{"compound": "amorphous SiO2 with 4.1 OH/nm²", "system": "reaction O-H* + Cu(dmap)2 → O-Cu(dmap)* + Hdmap (Cu(dmap)2 = bis(1-dimethylamino-2-propoxo)copper) at a full inhibitor layer of (dimethylamino)trimethylsilane (bound by SiMe3(NMe2) + H* → SiC3H9* + C2H7N; 2.8 per nm²), less one molecule per cell,, 1.45 nm² supercell", "method": "r2SCAN+rVV10", "remark": "an unconfirmed saddle; one patch of a glass that a learned potential made; the slab has a lower form", "reacting H-O distance at the transition state (shortest of 4) [Å]": 1.00, "reacting H-O distance at the transition state (longest of 4) [Å]": 1.73, "reacting Cu-O distance at the transition state (shorter of two) [Å]": 2.07, "reacting Cu-O distance at the transition state (longer of two) [Å]": 2.10, "reacting Cu-N distance at the transition state [Å]": 2.09}
{"compound": "clean (110) surface of tungsten", "system": "reaction [C6H5N]H* + Hf(OiPr)4 → [C6H5N]Hf(OiPr)3* + iPrOH (Hf(OiPr)4 = tetraisopropoxohafnium) at a full inhibitor layer of aniline (bound by aniline → C6H6N* + ½ H2; 2.7 per nm²), 1.48 nm² supercell", "method": "r2SCAN+rVV10", "remark": "an unconfirmed saddle", "reacting H-O distance at the transition state [Å]": 1.18, "reacting Hf-N distance at the transition state [Å]": 2.24, "reacting N-H distance at the transition state [Å]": 1.38, "reacting Hf-O distance at the transition state [Å]": 2.20}
{"compound": "clean (110) surface of molybdenum", "system": "reaction [C8H17O3P]H* + MoO2Cl2 → [C8H17O3P]MoOCl2(OH)* at a full inhibitor layer of octylphosphonic acid (bound by OctPO3H2 → PC8H18O3* + ½ H2; 5.9 per nm²), less one molecule per cell,, 1.54 nm² supercell", "method": "r2SCAN+rVV10", "remark": "an unconfirmed saddle; other bonds change too; the reference layer relaxed to a lower form", "reacting H-O distance at the transition state (shorter of two) [Å]": 1.10, "reacting H-O distance at the transition state (longer of two) [Å]": 1.37, "reacting Mo-O distance at the transition state [Å]": 2.23}
{"compound": "clean (100)-oriented TiN surface", "system": "reaction [CH2O3S]H* + RuO4 → [CH2O3S]ORuO2(OH)* at a full inhibitor layer of methanesulfonic acid (bound by MeSO3H → CH3SO3* + ½ H2; 5.6 per nm²), 1.78 nm² supercell", "method": "r2SCAN+rVV10", "remark": "an unconfirmed saddle; its electronic state is in doubt", "reacting H-O distance at the transition state [Å]": 1.06, "reacting C-O distance at the transition state [Å]": 2.20, "reacting C-H distance at the transition state [Å]": 1.62}
{"compound": "OH-terminated wz-CoO(0001), 5.7 bridge-bonded OH per nm², a model for cobalt's native oxide", "system": "reaction [C4H9O3P]H* + MoO2Cl2 → [C4H9O3P]MoOCl2(OH)* at a full inhibitor layer of butylphosphonic acid (bound by BuPO3H2 → PC4H10O3* + H*; 2.8 per nm²), 1.40 nm² supercell", "method": "r2SCAN+rVV10", "reacting H-O distance at the transition state (shorter of two) [Å]": 1.19, "reacting H-O distance at the transition state (longer of two) [Å]": 1.20, "reacting Mo-O distance at the transition state [Å]": 2.05}
{"compound": "clean (0001) surface of ruthenium", "system": "reaction [C6H5N]H* + Ru(acac)3 → [C6H5N]Ru(acac)2* + Hacac (Ru(acac)3 = tris(acetylacetonato)ruthenium) at a full inhibitor layer of aniline (bound by aniline → C6H6N* + ½ H2; 1.9 per nm²), 1.57 nm² supercell", "method": "r2SCAN+rVV10", "reacting H-O distance at the transition state [Å]": 1.13, "reacting Ru-N distance at the transition state [Å]": 2.09, "reacting N-H distance at the transition state [Å]": 1.43, "reacting Ru-O distance at the transition state (shorter of two) [Å]": 2.07, "reacting Ru-O distance at the transition state (longer of two) [Å]": 3.18}
{"compound": "a-MoO3 with 4.1 OH/nm² (Mo native oxide model)", "system": "reaction Ru(EtCp)2 → C14H17Ru* + H* (by C-H scission; Ru(EtCp)2 = bis(ethylcyclopentadienyl)ruthenium) at a full inhibitor layer of pyridine (bound by pyridine → C5H4N* + H*; 2.0 per nm²), less one molecule per cell,, 1.46 nm² supercell", "method": "r2SCAN+rVV10", "remark": "an unconfirmed saddle; its electronic state is in doubt; one patch of a glass that a learned potential made", "reacting H-O distance at the transition state [Å]": 1.22, "reacting C-Mo distance at the transition state [Å]": 2.43, "reacting C-H distance at the transition state [Å]": 1.37, "reacting O-Mo distance at the transition state [Å]": 2.10}
{"compound": "amorphous HfO2 with 6.7 OH/nm²", "system": "reaction O-H* + HfCp(OMe)3 → O-Hf(C5H5)(OMe)2* + MeOH (HfCp(OMe)3 = (cyclopentadienyl)trimethoxohafnium) at a full inhibitor layer of aniline (bound by aniline + OH* → C6H6N* + H2O; 4.2 per nm²), less one molecule per cell,, 1.19 nm² supercell", "method": "r2SCAN+rVV10", "remark": "one patch of a glass that a learned potential made", "reacting H-O distance at the transition state (shorter of two) [Å]": 1.13, "reacting H-O distance at the transition state (longer of two) [Å]": 1.32, "reacting Hf-O distance at the transition state (shorter of two) [Å]": 2.15, "reacting Hf-O distance at the transition state (longer of two) [Å]": 2.30}
{"compound": "amorphous Al2O3 with 7.2 OH/nm²", "system": "reaction O-H* + MoO2(acac)2 → O-MoO2(acac)* + Hacac (MoO2(acac)2 = bis(acetylacetonato)dioxomolybdenum) at a full inhibitor layer of acetylacetone (enol) (bound by Hacac + OH* → C5H7O2* + H2O; 3.6 per nm²), less one molecule per cell,, 1.11 nm² supercell", "method": "r2SCAN+rVV10", "remark": "one patch of a glass that a learned potential made; the inhibitors move aside, over an unknown barrier; the slab has a lower form", "reacting H-O distance at the transition state (shorter of two) [Å]": 1.19, "reacting H-O distance at the transition state (longer of two) [Å]": 1.24, "reacting Mo-O distance at the transition state (shortest of 3) [Å]": 1.88, "reacting Mo-O distance at the transition state (longest of 3) [Å]": 3.54}